First-principles data

Crystal  Case  Method  Remark  Electric quadrupole coupling constant C_Q of the O-17 nucleus [MHz]  Quadrupole asymmetry parameter η
amorphous multicomponent oxide with In, Ga and Zn cations in a mole ratio of 2:1:1  O atom (bonded to 1 In, 1 Ga and 1 Zn; 3.88 Å from the defect) at an O vacancy (charge +2; the missing O was bonded to 1 In, 2 Ga and 1 Zn; nearest metals In at 1.9 Å, Ga at 2.2 Å, Zn at 2.2 Å, Ga at 2.3 Å and Zn at 2.9 Å)  r²SCAN  such values missed their lab check; a learned potential made the glass  4.54  0.52